DFT results

We ran DFT-r2SCAN on Ti6CSb2 (I4/mmm) and found that its worst-axis ρ_0λ is 31.1 ×10⁻¹⁶ Ω m².

We ran DFT-r2SCAN on MoPt6Cu (P4/mmm, #123) and found that its worst-axis ρ_0λ is 27.1 ×10⁻¹⁶ Ω m².

We ran DFT-r2SCAN on Co7Rh (P-6m2, #187) and found that its worst-axis ρ_0λ is 9.90 ×10⁻¹⁶ Ω m² and its current spin polarization is 48 %.

When ScZr3Zn8 (P3m1, #156) is calculated with DFT-r2SCAN, the worst-axis ρ_0λ is 19.1 ×10⁻¹⁶ Ω m² and the current spin polarization is -33 %.

When Li2SrCu2As2 (R-3m, #166) is calculated with DFT-r2SCAN, the worst-axis ρ_0λ is 105 ×10⁻¹⁶ Ω m².

We ran DFT-r2SCAN on Sc5Co2PdIn2 (P4/mbm, #127) and found that its worst-axis ρ_0λ is 29.9 ×10⁻¹⁶ Ω m².

When Nb4AuC2 (Cmcm, #63) is calculated with DFT-r2SCAN, the worst-axis ρ_0λ is 42.2 ×10⁻¹⁶ Ω m².

When Ca3AuSn3Ge2 (P-62m, #189) is calculated with DFT-r2SCAN, the worst-axis ρ_0λ is 21.3 ×10⁻¹⁶ Ω m².

We ran DFT-r2SCAN on FeNi (Cm, #8) and found that its worst-axis ρ_0λ is 12.9 ×10⁻¹⁶ Ω m² and its current spin polarization is 78 %.

When HfFe6Ge6 (P6/mmm, #191) is calculated with DFT-r2SCAN, the worst-axis ρ_0λ is 88.5 ×10⁻¹⁶ Ω m².

We ran DFT-r2SCAN on TiIrAu (C2/m, #12) and found that its worst-axis ρ_0λ is 19.6 ×10⁻¹⁶ Ω m².

We ran DFT-r2SCAN on SrAgF6 (R-3m, #166) and found that its worst-axis ρ_0λ is 53.8 ×10⁻¹⁶ Ω m² and its current spin polarization is 100 %.

We ran DFT-r2SCAN on Y3RhIr2In3 (P-62m) and found that its worst-axis ρ_0λ is 29.3 ×10⁻¹⁶ Ω m².

We ran DFT-r2SCAN on BaNiCuGe2 (I-4m2, #119) and found that its worst-axis ρ_0λ is 27.1 ×10⁻¹⁶ Ω m².

We ran DFT-r2SCAN on Sc2Pt9Ga (P4/mmm, #123) and found that its worst-axis ρ_0λ is 15.2 ×10⁻¹⁶ Ω m².

When Pd15InSn4 (P4/mmm, #123) is calculated with DFT-r2SCAN, the worst-axis ρ_0λ is 27.1 ×10⁻¹⁶ Ω m².

We ran DFT-r2SCAN on Ti4InC (Cmcm, #63) and found that its worst-axis ρ_0λ is 35.1 ×10⁻¹⁶ Ω m².

When YbPdGe2 (Immm, #71) is calculated with DFT-r2SCAN, the worst-axis ρ_0λ is 43.0 ×10⁻¹⁶ Ω m².

We ran DFT-r2SCAN on SrCu4Si2 (Cmmm, #65) and found that its worst-axis ρ_0λ is 12.0 ×10⁻¹⁶ Ω m².

When Cu3Ag2Al2 (C2/m, #12) is calculated with DFT-r2SCAN, the worst-axis ρ_0λ is 11.0 ×10⁻¹⁶ Ω m².

We ran DFT-r2SCAN on SrCaAl2Si2 (P-3m1, #164) and found that its worst-axis ρ_0λ is 32.8 ×10⁻¹⁶ Ω m².

We ran r²SCAN+U on Ca2NiRuO6 (C2/m, #12) and found that its worst-axis ρ_0λ is 47.9 ×10⁻¹⁶ Ω m² and its current spin polarization is 100 %.

We ran DFT-r2SCAN on VFeNiPt (I-4m2, #119) and found that its worst-axis ρ_0λ is 13.1 ×10⁻¹⁶ Ω m² and its current spin polarization is 29 %.

When Pd7AgGe2 (I4/mmm, #139) is calculated with DFT-r2SCAN, the worst-axis ρ_0λ is 17.2 ×10⁻¹⁶ Ω m².